Computed values

BeCdZn2S4 (R3m) / SevenNet-0 (machine-learned potential) / bulk elastic modulus 68 GPa
Au2PdInSb (No. 156) / PET-OMat-S (machine-learned potential) / bulk elastic modulus 78 GPa
TiRhAs (No. 189) / DFT-PBEsol / bulk elastic modulus 198 GPa
ZnNbPt2 (P4/mmm) / PET-OMAD-S (machine-learned potential) / bulk elastic modulus 199 GPa
Ti2Ta5Nb (No. 139) / DFT-PBEsol / bulk elastic modulus 180 GPa
CaAuAg (Imm2) / PET-OMAD-S (machine-learned potential) / bulk elastic modulus 66 GPa
Ti3ZnC (No. 221) / DFT-PBEsol / bulk elastic modulus 162 GPa
La3AuZn2 (P4/mmm) / hybrid DFT (HSE06) / bulk elastic modulus 52 GPa